First-principles data

isolated Ru atom adsorbed on Ta(110) covered by two pseudomorphic Nb overlayers by r²SCAN+rVV10 (remark: the added element's arrangement is assumed) -> shortest distance to an Nb atom at the most stable adsorption site 2.38 Å, height above the topmost atom of the clean surface at the most stable adsorption site 1.69 Å, Bader charge at the preferred adsorption site -0.93 e, adatom local spin magnetic moment, magnitude, by Hirshfeld analysis at the energetically most favorable site 0.00 μB